At the HSE06 level, the (11-20) surface of CsSnSb (space group P63mc) (9.0 Å film) shows a surface formation energy of 0.32 J/m².
According to LDA, the neutral Ga vacancy (V_Ga) (site 1 of 2) in YSc2Ga3N6 (space group C2/m) (calculated in a cell of 36 atoms) (remark: doubtful) has a total spin magnetic moment of the cell of 0.223 μB and a largest on-site spin moment of 0.016 μB.
According to PBEsol, a (10-10) surface slab of Mg3Ir2PdIn3 (~13 Å thick, indexed on the ordered crystal's axes, outermost In replaced by Hg) has a density of states N(E) averaged over approximately E_F ± 0.2 eV of 0.465 states/eV per atom.
According to r²SCAN, Mg substituting for Mn in Rb2MnF5 (space group P4/mmm) (1 in 4) (remark: doubtful: the moment doesn't fit the electron count, so bands are partly filled on this k-mesh) has a total spin magnetic moment of the cell of 3.37 μB and a largest on-site spin moment of 3.399 μB.
At the r2SCAN+rVV10 level, the (0001) surface plane of TiZn6 (space group R-3m) (t_film = 6.9 Å) shows a calculated band gap of 0.00 eV.
At the PBEsol level, HfZrSi2O8 (space group I-4m2) shows a volume per atom of 10.8 A^3/atom.
According to PBEsol, the (1 1 0) surface plane of Rb2TeO2F4 (space group C2/m) (t_film = 20.7 Å) has an electron affinity of 2.75 eV.
At the r²SCAN level, a neutral Ga vacancy in CuGaCl2I2 (space group P1) (36-atom cell, from the pure elements) shows an energy of formation of 3.84 eV.
At the MACE-MPA-0 (machine-learned potential) level, Lu3Sc3Se4S4 (space group P-1) shows an E_f of -1.89 eV per atom.
At the r2SCAN+SOC level, MoAl (space group P4/nmm) shows a volume per atom of 15.2 A^3/atom.
According to BEEF-vdW, MgPd4Ag4 (space group I4/mmm) has a density of states N(E) averaged over approximately E_F ± 0.4 eV of 0.394 states/eV per atom.
According to HSE06, a neutral Te vacancy in K2Cd2STe2 (space group C2/m) (28-atom cell) has an average outward breathing displacement of the defect's nearest neighbours of -0.320 angstrom and a maximum atomic displacement in the host lattice of 0.517 angstrom.
According to PBEsol, the neutral In vacancy (V_In) (8-fold site) in Ca3Zn8In3 (space group C2/m) (28-atom cell, chemical potentials of the pure elements) has an energy of formation of 1.35 eV.
At the r²SCAN level, neutral antisite Zn on the Al sublattice (Zn_Al) in Zn3Al (space group P4/mmm) (calculated in a cell of 32 atoms) shows an average outward breathing displacement of the defect's nearest neighbours of -0.014 angstrom and a maximum atomic displacement in the host lattice of 0.033 angstrom.
At the SG4 level, ordered Cs0.625Na0.375Te (space group Cm) (remark: doubtful: the cells may differ in a second way, such as a distortion that only some of them made, so their differences needn't come from the stated change) shows a volume per atom of 40.1 A^3/atom.
According to r2SCAN+rVV10, Cl substituting for S (site 1 of 8) in BeCdZn2S4 (space group Cm) (1 in 16) (remark: doubtful: the moment doesn't fit the electron count, so bands are partly filled on this k-mesh) has a total spin magnetic moment of the cell of 0.778 μB and a largest on-site spin moment of 0.081 μB.
At the PET-OMat-S (machine-learned potential) level, BaNi3 (space group P63/mmc) shows an E_f of 0.00 eV per atom.
According to r²SCAN, the (1 1 0) surface plane of MgZrPtAg (space group F-43m) (t_film = 4.6 Å) has a density of states N(E) averaged over approximately E_F ± 0.2 eV of 0.813 states/eV per atom.
At the BEEF-vdW level, the (1 0 0) surface plane of ordered Cd0.4Zn0.6S0.4Se0.6 (space group Imm2) (t_film = 4.0 Å) shows an E_vac − E_VBM of 5.90 eV.
At the HSE06 level, the (110) surface of Ru2PtNiAl4 (space group P4/mmm) (8.5 Å film) (remark: doubtful: it includes the strain energy of another functional's geometry) shows a surface formation energy of 2.09 J/m².
According to HSE06, In substituting for Ti (In_Ti) in A15 Ti3Pt (sublattice concentration 1/24) has a density of states N(E) averaged over approximately E_F ± 0.4 eV of 0.753 states/eV per atom.
At the r2SCAN+D3(BJ) level, Nb substituting for Ti (Nb_Ti) in MgTiPd (space group P4/nmm) (sublattice concentration 1/8) shows a density of states N(E) averaged over approximately E_F ± 0.4 eV of 0.501 states/eV per atom.
At the PET-OMat-S (machine-learned potential) level, a neutral Si interstitial in NpSi2 (space group C2/c) (24-atom cell, Si-rich) shows an energy of formation of 2.18 eV.
At the RS-DDH level, K substituting for Ra in Ra2ZrSnO6 (space group Fm-3m) (1 in 8) shows a calculated maximum bandgap in the neighbourhood of the Fermi energy of 4.760 eV and a largest on-site spin moment of 0.043 μB.